Calculated properties

Crystal  Space group  Case  Theory  Remark  Result
YAl4Sn  No. 216  neutral yttrium antisite on the tin site, simulation box of 48 atoms  r2SCAN+SOC  -  N(E) within ~0.4 eV of EF 0.520 states/eV per atom
PtPd5  C2/m  (010) surface, 16.5 Å film  optB86b-vdW  -  N(E) within ~0.2 eV of EF 2.229 states/eV per atom
MnGaSn  -  (001)-cut slab, about 12 Å thick, with indium in place of the outermost tin  DFT (LDA)  -  calculated band gap Eg 0.00 eV
Ni3Sn  P63/mmc  -  DFT (LDA)  -  N(E) within ~0.4 eV of EF 0.847 states/eV per atom
Cs4BeP2  R-3m  (11-20) surface, 12.0 Å film  r2SCAN+SOC  -  E_vac − E_CBM 1.22 eV
Ca2Pt3PdGe4  P-4m2  -  DFT-r2SCAN  -  N(E) within ~0.4 eV of EF 0.422 states/eV per atom
Sc3AsTe3  No. 11  -  DFT-r2SCAN  -  unit-cell parameter a 8.197 Å; b lattice parameter 4.038 Å; unit-cell edge length c 11.45 Å
CdMg2O3  No. 36  -  GW (G₀W₀@r2SCAN)  -  calculated band gap Eg 3.04 eV
CuGaSnSe4  No. 82  neutral selenium vacancy, supercell size: 35 atoms, reference: pure elements  PET-OMAD-S (machine-learned potential)  -  formation energy 1.63 eV
TiNbMo2N4  P-6m2  (11-20) surface, 4.3 Å film  HISS  -  N(E) within ~0.2 eV of EF 0.448 states/eV per atom
UOs2  P63/mmc  -  BEEF-vdW  -  N(E) within ~0.4 eV of EF 1.851 states/eV per atom
Cr3WB4  No. 7  -  SevenNet-0 (machine-learned potential)  -  ΔEf -0.57 eV per atom
YSc4AlN6  Pmm2  neutral N vacancy (site 2 of 6), 48-atom cell, from the pure elements  optB86b-vdW  doubtful: it includes the strain energy of another functional's geometry  formation energy 2.89 eV
AgTaSe3  No. 63  -  DFT-r2SCAN  -  crystallographic density Dx 8.163 g/cm^3; mean nearest-neighbour distance 2.619 Å; unit-cell parameter a 3.544 Å; b lattice parameter 14.70 Å; unit-cell edge length c 8.213 Å; mean Se–neighbor distance (4 nearest neighbors) 2.719 Å
Ag2HgSnS2Te2  No. 5  -  OFR2  -  calculated energy separation between the highest filled and lowest empty states 0.049 eV
TlIn2N3O6  No. 5  -  rSCAN  -  electron effective mass 0.95 m₀